| crystal | symmetry | case | theory | remark | result |
|---|---|---|---|---|---|
| ordered Hg₀.₅Cd₀.₅O | C2/m, No. 12 | free carriers (electrons) | HSE06+SOC | - | thermoelectric power at 300 K and a carrier density of 1e+18 cm⁻³ -373 μV/K; thermoelectric power at 300 K and a carrier density of 1e+19 cm⁻³ -185 μV/K; thermoelectric power at 300 K and a carrier density of 1e+20 cm⁻³ -55 μV/K |
| ordered Cd₀.₇₅Zn₀.₂₅Te | P-43m, No. 215 | free carriers (electrons) | HSE06+SOC | - | thermoelectric power at 300 K and a carrier density of 1e+18 cm⁻³ -209 μV/K; thermoelectric power at 300 K and a carrier density of 1e+19 cm⁻³ -69 μV/K |
| In₂Te₃ | I4₁md, No. 109 | holes | HSE06+SOC | - | thermoelectric power at 300 K and a carrier density of 1e+18 cm⁻³ 384 μV/K; thermoelectric power at 300 K and a carrier density of 1e+19 cm⁻³ 199 μV/K; thermoelectric power at 300 K and a carrier density of 1e+20 cm⁻³ 80 μV/K; thermoelectric power at 300 K and a carrier density of 1e+21 cm⁻³ 34 μV/K |
| MgNb₂O₆ | P4₂/mnm, No. 136 | free carriers (electrons) | HSE06+SOC | - | thermoelectric power at 300 K and a carrier density of 1e+18 cm⁻³ -666 μV/K; thermoelectric power at 300 K and a carrier density of 1e+19 cm⁻³ -468 μV/K; thermoelectric power at 300 K and a carrier density of 1e+20 cm⁻³ -270 μV/K; thermoelectric power at 300 K and a carrier density of 1e+21 cm⁻³ -83 μV/K |
| Pt(SO₄)₂ | C2/m, No. 12 | holes | HSE06+SOC | The holes are so heavy that they may hop rather than move in bands, which the calculation assumes | thermoelectric power at 300 K and a carrier density of 1e+18 cm⁻³ 789 μV/K; thermoelectric power at 300 K and a carrier density of 1e+19 cm⁻³ 591 μV/K; thermoelectric power at 300 K and a carrier density of 1e+20 cm⁻³ 392 μV/K; thermoelectric power at 300 K and a carrier density of 1e+21 cm⁻³ 189 μV/K |
| Ta₃SBr₇ | Cm, No. 8 | free carriers (electrons) | HSE06+SOC | - | thermoelectric power at 300 K and a carrier density of 1e+18 cm⁻³ -664 μV/K; thermoelectric power at 300 K and a carrier density of 1e+19 cm⁻³ -466 μV/K; thermoelectric power at 300 K and a carrier density of 1e+20 cm⁻³ -275 μV/K; thermoelectric power at 300 K and a carrier density of 1e+21 cm⁻³ -110 μV/K |
| K₃As | P6₃/mmc, No. 194 | holes | r2SCAN+SOC | The undoped crystal's own electrons and holes change the coefficient by 10 μV/K or more up to 10¹⁹ per cm³ at 600 K and up to 10²⁰ at 900 K, and the second set's often at heavier doping and lower temperature too. Those values, of which some even have their sign reversed, hang on the gap, and on giving electrons and holes the same relaxation time. r2SCAN usually makes a gap too narrow. HSE06 gives these bands a gap of 0.71 eV; The holes are so heavy that they may hop rather than move in bands, which the calculation assumes | thermoelectric power at 300 K and a carrier density of 1e+18 cm⁻³ 812 μV/K; thermoelectric power at 300 K and a carrier density of 1e+19 cm⁻³ 614 μV/K; thermoelectric power at 300 K and a carrier density of 1e+20 cm⁻³ 416 μV/K; thermoelectric power at 300 K and a carrier density of 1e+21 cm⁻³ 219 μV/K |
| α-ZnP₂O₆ | - | free carriers (electrons) | HSE06+SOC | - | thermoelectric power at 300 K and a carrier density of 1e+18 cm⁻³ -396 μV/K; thermoelectric power at 300 K and a carrier density of 1e+19 cm⁻³ -206 μV/K; thermoelectric power at 300 K and a carrier density of 1e+20 cm⁻³ -65 μV/K |
| La₃TaO₇ | P-1, No. 2 | holes | r2SCAN+SOC | The holes are so heavy that they may hop rather than move in bands, which the calculation assumes | thermoelectric power at 300 K and a carrier density of 1e+18 cm⁻³ 767 μV/K; thermoelectric power at 300 K and a carrier density of 1e+19 cm⁻³ 568 μV/K; thermoelectric power at 300 K and a carrier density of 1e+20 cm⁻³ 371 μV/K; thermoelectric power at 300 K and a carrier density of 1e+21 cm⁻³ 180 μV/K |
| BaNiN₃ | C2/m, No. 12 | free carriers (electrons) | r2SCAN+SOC | The undoped crystal's own electrons and holes change the coefficient by 10 μV/K or more up to 10¹⁹ per cm³ at 600 K and up to 10²⁰ at 900 K, and the second set's often at heavier doping and lower temperature too. Those values hang on the gap, and on giving electrons and holes the same relaxation time. r2SCAN usually makes a gap too narrow. HSE06 gives these bands a gap of 1.66 eV; The electrons are so heavy that they may hop rather than move in bands, which the calculation assumes | thermoelectric power at 300 K and a carrier density of 1e+18 cm⁻³ -718 μV/K; thermoelectric power at 300 K and a carrier density of 1e+19 cm⁻³ -519 μV/K; thermoelectric power at 300 K and a carrier density of 1e+20 cm⁻³ -322 μV/K; thermoelectric power at 300 K and a carrier density of 1e+21 cm⁻³ -128 μV/K |
| CsDyS2 | P63/mmc | electrons | r2SCAN+SOC | - | thermoelectric power at 300 K and a carrier density of 1e+18 cm⁻³ -516 μV/K; thermoelectric power at 300 K and a carrier density of 1e+19 cm⁻³ -319 μV/K; thermoelectric power at 300 K and a carrier density of 1e+20 cm⁻³ -141 μV/K; thermoelectric power at 300 K and a carrier density of 1e+21 cm⁻³ -33 μV/K |
| LiScS₂ | R-3m, No. 166 | free carriers (electrons) | r2SCAN+SOC | - | thermoelectric power at 300 K and a carrier density of 1e+18 cm⁻³ -555 μV/K; thermoelectric power at 300 K and a carrier density of 1e+19 cm⁻³ -358 μV/K; thermoelectric power at 300 K and a carrier density of 1e+20 cm⁻³ -172 μV/K; thermoelectric power at 300 K and a carrier density of 1e+21 cm⁻³ -50 μV/K |
| NaErS2 | R-3m | holes | r2SCAN+SOC | - | thermoelectric power at 300 K and a carrier density of 1e+18 cm⁻³ 512 μV/K; thermoelectric power at 300 K and a carrier density of 1e+19 cm⁻³ 320 μV/K; thermoelectric power at 300 K and a carrier density of 1e+20 cm⁻³ 166 μV/K; thermoelectric power at 300 K and a carrier density of 1e+21 cm⁻³ 86 μV/K |
| orthorhombic MgGeN2 | Pna21 | holes | r2SCAN+SOC | - | thermoelectric power at 300 K and a carrier density of 1e+18 cm⁻³ 546 μV/K; thermoelectric power at 300 K and a carrier density of 1e+19 cm⁻³ 350 μV/K; thermoelectric power at 300 K and a carrier density of 1e+20 cm⁻³ 174 μV/K; thermoelectric power at 300 K and a carrier density of 1e+21 cm⁻³ 85 μV/K |
| PbFCl-type NdSF | - | holes | HSE06 | - | thermoelectric power at 300 K and a carrier density of 1e+18 cm⁻³ 574 μV/K; thermoelectric power at 300 K and a carrier density of 1e+19 cm⁻³ 377 μV/K; thermoelectric power at 300 K and a carrier density of 1e+20 cm⁻³ 186 μV/K; thermoelectric power at 300 K and a carrier density of 1e+21 cm⁻³ 47 μV/K |
| elpasolite Cs₂KScCl₆ | Fm-3m, No. 225 | holes | HSE06+SOC | - | thermoelectric power at 300 K and a carrier density of 1e+18 cm⁻³ 743 μV/K; thermoelectric power at 300 K and a carrier density of 1e+19 cm⁻³ 545 μV/K; thermoelectric power at 300 K and a carrier density of 1e+20 cm⁻³ 347 μV/K; thermoelectric power at 300 K and a carrier density of 1e+21 cm⁻³ 153 μV/K |
| MgSnO3 | I4/mcm | holes | HSE06+SOC | - | thermoelectric power at 300 K and a carrier density of 1e+18 cm⁻³ 807 μV/K; thermoelectric power at 300 K and a carrier density of 1e+19 cm⁻³ 609 μV/K; thermoelectric power at 300 K and a carrier density of 1e+20 cm⁻³ 411 μV/K; thermoelectric power at 300 K and a carrier density of 1e+21 cm⁻³ 215 μV/K |
| ZnHfN₂ | P3m1, No. 156 | holes | HSE06+SOC | - | thermoelectric power at 300 K and a carrier density of 1e+18 cm⁻³ 438 μV/K; thermoelectric power at 300 K and a carrier density of 1e+19 cm⁻³ 251 μV/K; thermoelectric power at 300 K and a carrier density of 1e+20 cm⁻³ 122 μV/K; thermoelectric power at 300 K and a carrier density of 1e+21 cm⁻³ 40 μV/K |
| Ba₂YInO₅ | Cmc2₁, No. 36 | free carriers (electrons) | r2SCAN+SOC | - | thermoelectric power at 300 K and a carrier density of 1e+18 cm⁻³ -381 μV/K; thermoelectric power at 300 K and a carrier density of 1e+19 cm⁻³ -193 μV/K; thermoelectric power at 300 K and a carrier density of 1e+20 cm⁻³ -60 μV/K |
| Li₂AlO(BO₃) | P2₁/c, No. 14 | free carriers (electrons) | HSE06+SOC | - | thermoelectric power at 300 K and a carrier density of 1e+18 cm⁻³ -421 μV/K; thermoelectric power at 300 K and a carrier density of 1e+19 cm⁻³ -229 μV/K; thermoelectric power at 300 K and a carrier density of 1e+20 cm⁻³ -77 μV/K |
| As₂Te₂S | R-3m, No. 166 | holes | r2SCAN+SOC | The undoped crystal's own electrons and holes change the coefficient by 10 μV/K or more up to 10¹⁸ per cm³ at 600 K and up to 10¹⁹ at 900 K, and the second set's often at heavier doping and lower temperature too. Those values hang on the gap, and on giving electrons and holes the same relaxation time. r2SCAN usually makes a gap too narrow. HSE06 gives these bands a gap of 0.81 eV | thermoelectric power at 300 K and a carrier density of 1e+18 cm⁻³ 569 μV/K; thermoelectric power at 300 K and a carrier density of 1e+19 cm⁻³ 372 μV/K; thermoelectric power at 300 K and a carrier density of 1e+20 cm⁻³ 188 μV/K; thermoelectric power at 300 K and a carrier density of 1e+21 cm⁻³ 66 μV/K |
| MgCrO₄ | C2/m, No. 12 | free carriers (electrons) | r2SCAN+SOC | The electrons are so heavy that they may hop rather than move in bands, which the calculation assumes | thermoelectric power at 300 K and a carrier density of 1e+18 cm⁻³ -738 μV/K; thermoelectric power at 300 K and a carrier density of 1e+19 cm⁻³ -540 μV/K; thermoelectric power at 300 K and a carrier density of 1e+20 cm⁻³ -343 μV/K; thermoelectric power at 300 K and a carrier density of 1e+21 cm⁻³ -154 μV/K |
| alpha-BBO (BaB₂O₄) | - | holes | r2SCAN+SOC | - | thermoelectric power at 300 K and a carrier density of 1e+18 cm⁻³ 716 μV/K; thermoelectric power at 300 K and a carrier density of 1e+19 cm⁻³ 518 μV/K; thermoelectric power at 300 K and a carrier density of 1e+20 cm⁻³ 318 μV/K; thermoelectric power at 300 K and a carrier density of 1e+21 cm⁻³ 113 μV/K |
| 6R-PbI₂ | R-3m, No. 166 | holes | HSE06+SOC | - | thermoelectric power at 300 K and a carrier density of 1e+18 cm⁻³ 446 μV/K; thermoelectric power at 300 K and a carrier density of 1e+19 cm⁻³ 254 μV/K; thermoelectric power at 300 K and a carrier density of 1e+20 cm⁻³ 110 μV/K; thermoelectric power at 300 K and a carrier density of 1e+21 cm⁻³ 103 μV/K |